First-principles data

Cd₃Se₂Te in #156, P3m1 ordering, 17% unlike pairs by PBEsol (remark: doubtful: the gap is so narrow that the bands may be crossed or inverted) -> calculated band gap 0.0 eV